Formula, Space group, Case, Theory, Remark, Result
zinc-blende GaAs, F-43m, "Be on Ga's site next to Te on As's site, charge 0, C3v symmetry, local vibrational mode: the 2nd highest of 2", RPBE at r2SCAN's lattice, -, "harmonic wavenumber (64-site cell, one k-point) 432 cm-1"
cubic Y₂O₃, -, "V_{O}-N_{O} complex, charge 0, C1 symmetry, local vibrational mode: the only one, mainly a stretch of Y-N", PBEsol at r2SCAN's lattice, "its lab check passed, but had no case like this; may lie within the host's longitudinal optical band", harmonic wavenumber 622 cm-1
bare Mo(110), -, "band of the antisymmetric Si-C stretch of CH3 bonded to Mo and Si (one mode per cell) at the reacting site after the step SiHMe3 → SiMe3* + H*, 1.1 nm² cell", r2SCAN+rVV10, such values missed their lab check in r2SCAN+rVV10; the product may have lower forms, harmonic wavenumber 646 cm-1
Al(111) (clean), -, "band of the bend of CH bonded to two C (mixed with the C-C stretch of CH bonded to two C; the 4th highest in wavenumber of 6 such; one mode per cell) at the reacting site after the step RuCp2 → Ru(C5H5)* + C5H5*, 1.1 nm² supercell", r2SCAN+rVV10, such values missed their lab check in r2SCAN+rVV10; the product may have lower forms, harmonic wavenumber 1002 cm-1; harmonic wavenumber with D in place of H 770 cm-1
Q³ α-cristobalite SiO₂(101) surface (4.9 SiOH nm⁻²), -, "band of the scissor of CH2 bonded to C and N (mixed with the antisymmetric deformation of CH3 bonded to C; one mode per cell) at the reacting site before the step O-Hf(NEtMe)(OH)2* + H2O → O-Hf(OH)3* + HNEtMe (earlier: Hf(NEtMe)4 binds at O-H and loses NEtMe as HNEtMe, then H2O replaces the grafted group's NEtMe with OH, releasing HNEtMe (twice)), 1.6 nm² supercell", DFT (PBEsol), such values missed their lab check in r2SCAN+rVV10, harmonic wavenumber 1402 cm-1
HfO2, Pca21, "interstitial H next to interstitial H, charge -2, C1 symmetry, local vibrational mode: the 3rd highest of 6", HSE06 at r2SCAN's lattice, -, "harmonic wavenumber (96-site cell, one k-point) 1403 cm-1"
otherwise H-covered Si(110), -, "band of the Ge-Cl stretch of Cl bonded to Ge (one mode per cell) at the reacting site before the step Cl* + H* → HCl(g) (at two top atoms that face each other across a trough (Ge-Cl and Ge-H)), 1.3 nm² cell", rev-vdW-DF2, -, harmonic wavenumber 350 cm-1
Ru(0001) (clean), -, "band of the antisymmetric deformation of CH3 bonded to Pt (6 modes per cell) at the reacting site after the step Pt(MeCp)Me3 → C9H15Pt* + H* (Pt(MeCp)Me3 dissociates at a C-H bond of the ring's methyl), 1.0 nm² supercell", DFT (PBEsol), such values missed their lab check in r2SCAN+rVV10; the product may have lower forms, harmonic wavenumber (intensity-weighted mean) 1377 cm-1